With B2GP-PLYP-D3(BJ)//ωB97X-D3(BJ), we obtain for gaseous Co(CO)(NO)(CNMe) (name: carbonyl(methyl isocyanide)(nitrosyl)cobalt) (remark: not checked against measurements; the double hybrid and the other functionals disagree) an adiabatic electron affinity of 0.34 eV and a first VDE of the corresponding monoanion of 0.96 eV.